First-principles data

When a Sn$_{Sb}$ center in Ga$_{3}$SbS$_{4}$ (space group #139) (site fraction 1/4) is calculated with DFT (PBEsol) (remark: doubtful), the substitutional energy is -0.53 eV.

When a N$_{C}$ center (site 3 of 3) in Sn$_{5}$SiC$_{6}$ (space group #157) (site fraction 1/18) is calculated with DFT (PBE) (remark: doubtful: it includes the strain energy of another functional's geometry), the substitutional energy is -0.14 eV.

When an Al$_{Si}$ center (next to 4 Si and 4 Ti) in Ti$_{3}$WSi$_{8}$ (space group #6) (site fraction 1/32) is calculated with DFT (r2SCAN) (remark: doubtful: it includes the strain energy of another functional's geometry), the substitutional energy is -0.28 eV.

We ran r²SCAN+D3(BJ) on bromine incorporated on the sulfur sublattice in rhombohedral Sb₂SSeTe (space group R3m) (-1.5% (0001) epitaxial strain, dopant fraction 1/7) (remark: doubtful: it includes the strain energy of another functional's geometry) and found that its substitutional energy is 0.64 eV.

When a F$_{O}$ center (next to 2 Zr) in Ba$_{2}$HfZrO$_{6}$ (space group #123) (site fraction 1/18) is calculated with SevenNet-0 (machine-learned potential), the substitutional energy is 0.24 eV.

When a B$_{Si}$ center (site 2 of 2) in ordered Ge$_{0.25}$Si$_{0.75}$O$_{2}$ (space group #65) (site fraction 1/6) is calculated with DFT (r2SCAN), the substitutional energy is 6.20 eV.

When a Zn$_{Cu}$ center (site 2 of 2) in Ni$_{3}$Cu$_{3}$Sn$_{2}$ (space group #25) (site fraction 1/12) is calculated with PET-OMat-S (machine-learned potential), the substitutional energy is 0.00 eV.

We ran PET-OMAD-S (machine-learned potential) on a Cd$_{Na}$ center in NaLuS$_{2}$ (space group #166) (site fraction 1/7) and found that its substitutional energy is 1.98 eV.

When an I$_{Se}$ center in TeSe (space group #154) (+1.6% biaxial strain in the (0001) plane, 1/12 doping) is calculated with PET-OMAD-S+D3(BJ) (machine-learned potential), the substitutional energy is -0.01 eV.

When a Ga$_{Zn}$ center in ordered Mg$_{0.5}$Zn$_{0.5}$O (space group #166) (site fraction 1/7) is calculated with MACE-MPA-0 (machine-learned potential), the substitutional energy is 0.51 eV.

When Hf substituting for Zr in C16 Zr2Ni (space group I4/mcm) (1 in 16) is calculated with MACE-MPA-0 (machine-learned potential), the substitutional energy is -0.04 eV.

When a Nb$_{W}$ center in hexagonal WSi$_{2}$ (site fraction 1/9) is calculated with PET-OMat-S (machine-learned potential), the substitutional energy is -0.88 eV.